Calculated properties

NiTi2 (Fm-3m), (111)-oriented surface, 10.0 Å film by EAM (force field) => surface energy γ 1.25 J/m²
LaNi2B2C (I4/mmm), (100) surface, 7.5 Å film by WC (remark: doubtful: it includes the strain energy of another functional's geometry) => surface energy γ 2.06 J/m²
HfZrCO (R3m), (11-20) surface, 9.7 Å film by MACE-MPA-0 (machine-learned potential) => surface energy γ 2.10 J/m²
CuO (P63mc), (10-10) surface, 10.6 Å film by PBEsol => surface energy γ 0.56 J/m²